First-principles data

compound	space group	functional	mean separation ⟨d⟩ between lithium and its 4 closest neighbors [angstrom]	mean separation ⟨d⟩ between sodium and its 4 closest neighbors [angstrom]
Cs2Na2LiBr5	C2/m	HSE06	2.956	2.891
NaLi<sub>3</sub>C<sub>4</sub>N<sub>4</sub>	#6	PBEsol	2.122	2.422
Na<sub>4</sub>LiRuO<sub>4</sub>	#5	HSE06	2.153	2.300